{"formula": "uncovered (111) face of CoSi2 with a terminal silicon–cobalt–silicon trilayer", "case": "surface Si atom (bonded to 3 Co and 2 Si, and to O of the adsorbate; 0.2 Å below the adsorbate-free surface's top heavy atom) beside intact adsorbed CF3COOH, adsorbed at an areal density of 0.91/nm²", "xc": "RPBE ΔSCF on r²SCAN+rVV10 geometries", "remark": "its lab check passed, but had no case like this; at best metastable, as a reacted form is lower", "Fermi-referenced Si 2p3/2 XPS binding energy calibrated to a single measured peak [eV]": 99.81, "binding energy offset of the silicon 2p3/2 photoemission peak from the substrate's own peak [eV]": 0.32}
{"formula": "a-MoO3 with 4.1 OH/nm² (Mo native oxide model)", "case": "reaction O-H* + Hf(OiPr)4 → O-Hf(OiPr)3* + iPrOH (Hf(OiPr)4 = tetraisopropoxohafnium), 1.46 nm² periodic slab model", "xc": "rev-vdW-DF2//r²SCAN+rVV10", "remark": "not checked against measurements; one patch of a glass that a learned potential made", "reaction energy from the separated reactants to the adsorbed products [eV]": -1.69, "net reaction energy with reactants and products at infinite separation [eV]": -0.91, "by-product desorption energy [eV]": 0.79}
{"formula": "Mo in place of one Co atom 0.9 Å below the Co/Si-terminated CoSi(100) surface", "xc": "r²SCAN+rVV10 on rescaled rev-vdW-DF2 geometries", "remark": "the same calculation in rev-vdW-DF2 missed its lab check on pure metals; the slab may have a lower magnetic state; the clean slab may be magnetic", "substitution energy ΔE_sub (Mo source: solid Mo, Co sink: bulk ferromagnetic Co) [eV]": 0.92}
{"formula": "amorphous SiO2 with a surface Si-CH3 density of 4.1 nm⁻²", "case": "C atom (in a molecule with no bond to the surface; bonded to 2 H and 2 C) of intact adsorbed (3-aminopropyl)triethoxysilane, adsorbed at an areal density of 0.69/nm²", "xc": "r²SCAN+rVV10", "remark": "one small patch, and a learned potential made the glass", "d_min(C–H) [angstrom]": 1.09, "maximum C–H bond length [angstrom]": 1.10, "d_min(C–C) [angstrom]": 1.53, "upper end of the C–C bond-length range [angstrom]": 1.54, "height along the surface normal, measured from the adsorbate-free slab's topmost heavy atom [angstrom]": -0.9}
{"formula": "clean Ru(0001) surface", "case": "band of the rock of CH3 bonded to Ru and Si (mixed with the rock of CH3 bonded to Si; the highest in wavenumber of 3 such; one mode per cell) at the reacting site before the step Cl* + SiMe3* → SiMe3Cl (earlier: SiMe3Cl dissociates at its bond to Cl), slab model with a cell area of 1.0 nm²", "xc": "r²SCAN+rVV10", "fraction of the band's vibrational character from the assigned motion [%]": 48}
{"formula": "InGaZnO4 in the amorphous phase", "case": "Ga atom (bonded to 4 O; 2.62 Å from the defect) at interstitial H (charge -1; as a hydroxyl; nearest metals Zn at 2.4 Å, Ga at 2.6 Å, In at 2.6 Å, In at 2.9 Å and Zn at 3.2 Å)", "xc": "LAK on r²SCAN geometries", "remark": "such values missed their lab check; a learned potential made the glass; it may ionize in a larger cell; metals trap two of the electrons, and in HSE06 such forms are almost never as stable as charge +1; includes a lasting rearrangement of the glass", "nuclear quadrupole coupling constant C_Q of ⁷¹Ga [MHz]": -16.1}
{"formula": "clean W(110) surface", "case": "surface W atom (bonded to 10 W, and to F of the adsorbate; level with the adsorbate-free surface's top heavy atom; one of 4 alike) beside intact adsorbed MoF6, adsorbed at an areal density of 0.88/nm²", "xc": "r²SCAN+rVV10", "remark": "partly dissociated, with a bond stretched by over 18%; at best metastable, as a reacted form is lower", "d_min(W–W) [angstrom]": 2.69, "upper end of the W–W bond-length range [angstrom]": 3.29, "W(surface)-F(adsorbate) bond distance [angstrom]": 2.14}
{"formula": "Si(100)-(2×1) with every dimer capped by one OH and one H, the OH groups aligned on one side of the row", "case": "C atom (in a molecule with no bond to the surface; bonded to H and 2 C; one of 5 alike) of intact adsorbed aniline, adsorbed at an areal density of 0.85/nm²", "xc": "HSE06 ΔSCF on r²SCAN+rVV10 geometries", "carbon 1s ionisation energy referred to the adsorbate-free surface's vacuum level after calibration against a single measured line [eV]": 289.26}
{"formula": "4H-SiC", "sg": "P63mc", "case": "P on C's site next to interstitial H, in its lowest form at each charge", "xc": "DD-r²SCAN", "remark": "the pair may not be bound; not checked against measurements", "(+2/0) transition level above the valence band [eV]": 1.24, "pressure derivative of the (+2/0) level position above the valence-band maximum [meV/GPa]": -3, "rate of change with pressure of EC − ET for the (+2/0) level [meV/GPa]": 6}
{"formula": "wurtzite AlN co-doped with 12.5% Mg and 12.5% Zr on the cation sublattice, with the dopants forming complete columns along the c axis", "case": "unstrained single-domain Al36Mg6Zr6N48 supercell", "xc": "r²SCAN+rVV10", "clamped-ion piezoelectric coefficient e33 [C/m²]": -0.44, "e33 (internal-strain contribution) [C/m²]": 2.42, "unrelaxed-ion elastic constant C33 [GPa]": 412}
{"formula": "pyrrole adsorbed on β-Si3N4(0001) with 6.0 F and 6.0 NH per nm²", "case": "undissociated, 0.67 molecules/nm²", "xc": "HSE06-D3//r²SCAN+rVV10", "remark": "not checked against measurements", "electronic adsorption energy ΔE_ads, exothermic negative [eV]": -0.47}
{"formula": "TiSi", "sg": "Pnma", "case": "free-standing 0.33 nm thick (100) film, 4 atomic layers, both faces Ti-terminated and cut 0.86 Å above the next Si layer, 300 K, current along [010], by projection on atomic spheres", "xc": "r²SCAN", "remark": "very sensitive to the Fermi level", "relative contribution of atomic layer 1 from the top (titanium) to the ballistic conductance [%]": 47.2, "relative contribution of atomic layer 2 from the top (silicon) to the ballistic conductance [%]": 2.8}